DFT results

Crystal  Space group  System  Method  Remark  Magnetic moment [Bohr magnetons per atom]  measured
Cl1 Co1 N2 Zr1  F222  biaxially strained by +3.6% in the (001) plane, cell otherwise fixed  PBEsol  -  0.00  -
IrCo2  P-3m1  -2.4% uniaxial strain along [0001]  PBE  not the ground state  1.09  -
SbVO4  Cmmm  on the lattice of SbNbO4  HSE03  -  0.32  -
CrWFe2Ga4Ge4  I-42m  -  r2SCAN  -  0.48  -
Mn2Al2PbGe  P4mm  -  PBE  -  0.55  -
Cr2O3  R-3c  +1% biaxial strain in the (11-20) plane  PBEsol  -  0.00  -
Fe1 Ge4 Mn1  I422  -  PBEsol  -  0.41  -
MnCoNi2  Pmmm  -0.5% uniaxial strain along [001]  r2SCAN  -  0.00  -
Co1 Mn1 O6 Sr2  P4/mmm  -  PBE+U  -  0.58  -
O6 Pb2 Ru1 Zr1  R3m  constrained to the Pb2ZrSnO6 lattice  PBEsol  -  0.20  -
Mo1 N2 V1  P4/mmm  -  PBE  -  0.09  -
V4GaS8  F-43m  -0.8% biaxial strain in the (110) plane  PBEsol  -  0.34  unstrained V4GaS8 (F-43m): saturation moment per atom 0.062 μB
Co2PtNi2  R-3m  +0.8% biaxial strain in the (0001) plane  PBEsol  -  1.03  -
FeBr2  -  sheet  LDA  -  1.33  -
Br1 Mn1 S2 Sb1  C2/m  AFM, alternating (001) planes  HSE06  -  0.00  -
Fe3P  I-4  -  PBEsol  -  1.30  saturation moment per atom 1.35 μB
Co6 Ge1 Si5  Pmm2  -0.75% [001] uniaxial strain  PBEsol  -  0.19  -
Ba3 Ir1 Ni1 O6  R-3c  -  PBE+U  -  0.09  -
B4 Fe3 Pt1  Pm  constrained to the Fe3CoB4 lattice  PBEsol  -  0.26  -
Cu1 Ga1 O2  P3m1  -  RPBE  -  0.04  -
Co1 Fe2 Ni1  Pmmm  +1% equibiaxial strain in (100)  PBE  -  1.80  -
Fe1 O6 Sr2 Ta1  P4/mmm  -  PBEsol  -  0.35  -
ordered Sr0.5Ca0.5RuO3  I-42m  -0.8% equibiaxial strain in (001)  PBEsol  -  0.34  -
Cd1 Mn1 S1 Se1  R3m  -  PW91  -  0.00  -